Task: estimate the DFT (r2SCAN) result for CaCoZnP [P4/nmm, tetragonal].
Answer: orbital-resolved DOS at EF for Ca 3d (eV⁻¹ per Ca atom) 0.34, orbital-resolved DOS at EF for Co 3d (eV⁻¹ per Co atom) 0.65, orbital-resolved DOS at EF for Zn 3d (eV⁻¹ per Zn atom) 0.006 and orbital-resolved DOS at EF for P 3p (eV⁻¹ per P atom) 0.29

Task: estimate the DFT (r2SCAN) result for BaPt₂GaGe [I4mm, tetragonal].
Answer: orbital-resolved DOS at EF for Ba 5d (eV⁻¹ per Ba atom) 0.30, orbital-resolved DOS at EF for Pt 5d (eV⁻¹ per Pt atom) 0.36, orbital-resolved DOS at EF for Ga 4s (eV⁻¹ per Ga atom) 0.073, orbital-resolved DOS at EF for Ga 4p (eV⁻¹ per Ga atom) 0.45, orbital-resolved DOS at EF for Ge 4s (eV⁻¹ per Ge atom) 0.062 and orbital-resolved DOS at EF for Ge 4p (eV⁻¹ per Ge atom) 0.47

Task: estimate the DFT (r2SCAN) result for SrPtGeSi₂ [I4mm, tetragonal].
Answer: orbital-resolved DOS at EF for Sr 4d (eV⁻¹ per Sr atom) 0.16, orbital-resolved DOS at EF for Pt 5d (eV⁻¹ per Pt atom) 0.19, orbital-resolved DOS at EF for Ge 4s (eV⁻¹ per Ge atom) 0.016, orbital-resolved DOS at EF for Ge 4p (eV⁻¹ per Ge atom) 0.31 and orbital-resolved DOS at EF for Si 3p (eV⁻¹ per Si atom) 0.27

Task: estimate the DFT (r2SCAN) result for Pt₃AuB [R3̄m, rhombohedral].
Answer: orbital-resolved DOS at EF for Pt 5d (eV⁻¹ per Pt atom) 0.30, orbital-resolved DOS at EF for Au 5d (eV⁻¹ per Au atom) 0.17 and orbital-resolved DOS at EF for B 2p (eV⁻¹ per B atom) 0.14

Task: estimate the DFT (r2SCAN) result for Cr2MnFe [Pmmm].
Answer: orbital-resolved DOS at EF for Cr 3d (eV⁻¹ per Cr atom) 0.46, orbital-resolved DOS at EF for Mn 3d (eV⁻¹ per Mn atom) 0.21 and orbital-resolved DOS at EF for Fe 3d (eV⁻¹ per Fe atom) 1.14

Q: What does DFT (r2SCAN) give for Ba₂IrPt₃Sn₄ [P4̄m2, tetragonal]?
A: The orbital-resolved DOS at EF for Ba 5d (eV⁻¹ per Ba atom) is 0.49, the orbital-resolved DOS at EF for Ir 5d (eV⁻¹ per Ir atom) is 1.06, the orbital-resolved DOS at EF for Pt 5d (eV⁻¹ per Pt atom) is 0.30, the orbital-resolved DOS at EF for Sn 5s (eV⁻¹ per Sn atom) is 0.044 and the orbital-resolved DOS at EF for Sn 5p (eV⁻¹ per Sn atom) is 0.49.

Q: What does DFT (r2SCAN) give for MgHf2Rh2 [P4/mbm]?
A: The orbital-resolved DOS at EF for Hf 5d (eV⁻¹ per Hf atom) is 0.81 and the orbital-resolved DOS at EF for Rh 4d (eV⁻¹ per Rh atom) is 0.32.

Task: estimate the DFT (r2SCAN) result for PdAsSe [P213].
Answer: orbital-resolved DOS at EF for Pd 4d (eV⁻¹ per Pd atom) 0.55, orbital-resolved DOS at EF for As 4s (eV⁻¹ per As atom) 0.11, orbital-resolved DOS at EF for As 4p (eV⁻¹ per As atom) 0.27 and orbital-resolved DOS at EF for Se 4p (eV⁻¹ per Se atom) 0.55

Task: estimate the DFT (r2SCAN) result for MnFe [P3̄m1, trigonal].
Answer: orbital-resolved DOS at EF for Mn 3d (eV⁻¹ per Mn atom) 0.45 and orbital-resolved DOS at EF for Fe 3d (eV⁻¹ per Fe atom) 0.92

Task: estimate the DFT (r2SCAN) result for ScPd₂In₃ [Pmc2₁, orthorhombic].
Answer: orbital-resolved DOS at EF for Sc 3d (eV⁻¹ per Sc atom) 0.67, orbital-resolved DOS at EF for Pd 4d (eV⁻¹ per Pd atom) 0.12, orbital-resolved DOS at EF for In 5s (eV⁻¹ per In atom) 0.060 and orbital-resolved DOS at EF for In 5p (eV⁻¹ per In atom) 0.26

Q: What does DFT (r2SCAN) give for SrAg₂Si₂ [I4/mmm, tetragonal]?
A: The orbital-resolved DOS at EF for Sr 4d (eV⁻¹ per Sr atom) is 0.26, the orbital-resolved DOS at EF for Ag 4d (eV⁻¹ per Ag atom) is 0.069 and the orbital-resolved DOS at EF for Si 3p (eV⁻¹ per Si atom) is 0.39.

Task: estimate the DFT (r2SCAN) result for NiPd2AuAl4 [R-3m].
Answer: orbital-resolved DOS at EF for Ni 3d (eV⁻¹ per Ni atom) 0.40, orbital-resolved DOS at EF for Pd 4d (eV⁻¹ per Pd atom) 0.16, orbital-resolved DOS at EF for Au 5d (eV⁻¹ per Au atom) 0.065 and orbital-resolved DOS at EF for Al 3p (eV⁻¹ per Al atom) 0.24

Task: estimate the DFT (r2SCAN) result for ordered AuIn₀.₅Ga₀.₅ [C2/m, monoclinic].
Answer: orbital-resolved DOS at EF for Au 5d (eV⁻¹ per Au atom) 0.076, orbital-resolved DOS at EF for In 5s (eV⁻¹ per In atom) 0.14, orbital-resolved DOS at EF for In 5p (eV⁻¹ per In atom) 0.32, orbital-resolved DOS at EF for Ga 4s (eV⁻¹ per Ga atom) 0.13 and orbital-resolved DOS at EF for Ga 4p (eV⁻¹ per Ga atom) 0.36

Q: What does DFT (r2SCAN) give for Sr₆MgZn₅ [Cmmm, orthorhombic]?
A: The orbital-resolved DOS at EF for Sr 4d (eV⁻¹ per Sr atom) is 0.83 and the orbital-resolved DOS at EF for Zn 3d (eV⁻¹ per Zn atom) is 0.004.

Q: What does DFT (r2SCAN) give for Nb₂PdSn [P2₁/m, monoclinic]?
A: The orbital-resolved DOS at EF for Nb 4d (eV⁻¹ per Nb atom) is 0.68, the orbital-resolved DOS at EF for Pd 4d (eV⁻¹ per Pd atom) is 0.21, the orbital-resolved DOS at EF for Sn 5s (eV⁻¹ per Sn atom) is 0.076 and the orbital-resolved DOS at EF for Sn 5p (eV⁻¹ per Sn atom) is 0.28.

Task: estimate the DFT (r2SCAN) result for La₅Ru₂Pt [I4/mcm, tetragonal].
Answer: orbital-resolved DOS at EF for La 5d (eV⁻¹ per La atom) 0.70, orbital-resolved DOS at EF for La 4f (eV⁻¹ per La atom) 0.068, orbital-resolved DOS at EF for Ru 4d (eV⁻¹ per Ru atom) 0.27 and orbital-resolved DOS at EF for Pt 5d (eV⁻¹ per Pt atom) 0.11

Task: estimate the DFT (r2SCAN) result for CaYIr₆B₄ [Pmmm, orthorhombic].
Answer: orbital-resolved DOS at EF for Ca 3d (eV⁻¹ per Ca atom) 0.24, orbital-resolved DOS at EF for Y 4d (eV⁻¹ per Y atom) 0.67, orbital-resolved DOS at EF for Ir 5d (eV⁻¹ per Ir atom) 0.20 and orbital-resolved DOS at EF for B 2p (eV⁻¹ per B atom) 0.085

Task: estimate the r²SCAN+rVV10 result for InMo₃Te₃ [P6₃/m, hexagonal].
Answer: orbital-resolved DOS at EF for In 5s (eV⁻¹ per In atom) 0.001, orbital-resolved DOS at EF for In 5p (eV⁻¹ per In atom) 0.034, orbital-resolved DOS at EF for Mo 4d (eV⁻¹ per Mo atom) 0.11, orbital-resolved DOS at EF for Te 5s (eV⁻¹ per Te atom) 0.002 and orbital-resolved DOS at EF for Te 5p (eV⁻¹ per Te atom) 0.017

Task: estimate the DFT (r2SCAN) result for Ru₅Rh [Amm2, orthorhombic].
Answer: orbital-resolved DOS at EF for Ru 4d (eV⁻¹ per Ru atom) 0.72 and orbital-resolved DOS at EF for Rh 4d (eV⁻¹ per Rh atom) 0.69

Task: estimate the DFT (r2SCAN) result for CrRh4AuGa2 [P4/mmm].
Answer: orbital-resolved DOS at EF for Cr 3d (eV⁻¹ per Cr atom) 0.28, orbital-resolved DOS at EF for Rh 4d (eV⁻¹ per Rh atom) 0.48, orbital-resolved DOS at EF for Au 5d (eV⁻¹ per Au atom) 0.19, orbital-resolved DOS at EF for Ga 4s (eV⁻¹ per Ga atom) 0.021 and orbital-resolved DOS at EF for Ga 4p (eV⁻¹ per Ga atom) 0.14

Q: What does DFT (r2SCAN) give for La3CoIn3Ge2 [P-62m]?
A: The orbital-resolved DOS at EF for La 5d (eV⁻¹ per La atom) is 0.53, the orbital-resolved DOS at EF for La 4f (eV⁻¹ per La atom) is 0.042, the orbital-resolved DOS at EF for Co 3d (eV⁻¹ per Co atom) is 0.42, the orbital-resolved DOS at EF for In 5s (eV⁻¹ per In atom) is 0.017, the orbital-resolved DOS at EF for In 5p (eV⁻¹ per In atom) is 0.13 and the orbital-resolved DOS at EF for Ge 4s (eV⁻¹ per Ge atom) is 0.010.

Q: What does DFT (r2SCAN) give for YSc₅P₆ [C2/m, monoclinic]?
A: The orbital-resolved DOS at EF for Y 4d (eV⁻¹ per Y atom) is 0.11, the orbital-resolved DOS at EF for Sc 3d (eV⁻¹ per Sc atom) is 0.11 and the orbital-resolved DOS at EF for P 3p (eV⁻¹ per P atom) is 0.081.

Q: What does DFT (r2SCAN) give for Ba₃Pt₂ScO₉ [P3̄m1, trigonal]?
A: The orbital-resolved DOS at EF for Ba 5d (eV⁻¹ per Ba atom) is 0.086, the orbital-resolved DOS at EF for Pt 5d (eV⁻¹ per Pt atom) is 1.52, the orbital-resolved DOS at EF for Sc 3d (eV⁻¹ per Sc atom) is 0.055 and the orbital-resolved DOS at EF for O 2p (eV⁻¹ per O atom) is 0.54.

Task: estimate the r²SCAN+rVV10 result for SrCeCuSe₄ [P2₁/m, monoclinic].
Answer: orbital-resolved DOS at EF for Sr 4d (eV⁻¹ per Sr atom) 0.017, orbital-resolved DOS at EF for Ce 5d (eV⁻¹ per Ce atom) 0.047, orbital-resolved DOS at EF for Ce 4f (eV⁻¹ per Ce atom) 2.85, orbital-resolved DOS at EF for Cu 3d (eV⁻¹ per Cu atom) 0.13 and orbital-resolved DOS at EF for Se 4p (eV⁻¹ per Se atom) 0.13